{"compound": "SiO2 molecular sieve with the ATO structure at 4 bar and 355 K", "system": "xenon as the only adsorbate", "method": "VASP (PBE-TS)", "barrier through the crystal [RT]": 0.726, "log10 of the Henry constant in mmol/(g bar)": 1.45}